Computed values

As2Se3 [C2/m], Y on As's site, on the 4i site with 6 Se neighbours at a mean 2.68 Å
functional: HSE06 hybrid DFT
remark: this charge state isn't settled
nearest-neighbor Y-Se distance (charge state 0): 2.80 Å
Y dopant offset from the lattice site at q = 0: 0.19 Å
nearest-neighbor Y-Se distance (charge state -2): 2.78 Å
Y dopant offset from the lattice site at q = -2: 0.25 Å

antimonselite (diantimony triselenide), yttrium-on-antimony substitution, Wyckoff position 4c, coordinated by 6 Se at an average distance of 2.95 Å
functional: DD-RSH-CAM
nearest-neighbor Y-Se distance (charge state +2): 2.85 Å
Y dopant offset from the lattice site at q = +2: 0.71 Å
nearest-neighbor Y-Se distance (charge state 0): 2.87 Å
Y dopant offset from the lattice site at q = 0: 0.39 Å
nearest-neighbor Y-Se distance (charge state -2): 2.83 Å
Y dopant offset from the lattice site at q = -2: 0.40 Å